First-principles data

- rhombohedral SrNbO₃ (R3̄m): r2SCAN electronic density of states near the Fermi level (within about 0.4 eV) 0.240 states/eV per atom
- tetragonal Fe₂CoNi (P4/mmm), Li_Ni, doped with 25% lithium: LDA (remark: doubtful) electronic density of states near the Fermi level (within about 0.4 eV) 1.188 states/eV per atom
- TaMoSe₄, As_Se (next to 1 Mo and 2 Ta) in a sheet, on 1 of 24 sublattice sites: MACE-MPA-0 (machine-learned potential) substitution energy E_sub 1.27 eV
- zinc-blende SiGe (F-43m), (110) surface, 9.8 Å film, hydrogen-capped: HSEsol E_vac − E_VBM 4.95 eV